Simulation summary

otherwise H-saturated Si(001)(2×1) containing rebonded SB steps, reaction PCl3(g) → PCl2* + Cl* (dissociative adsorption) at two neighbouring rebonded atoms at a step's foot (bare Si and bare Si), 4.73 nm² supercell by r²SCAN+rVV10 => zero-point correction to the adsorption energy before reaction 0.02 eV, zero-point correction to the reaction energy (from the separated reactants to the product) 0.04 eV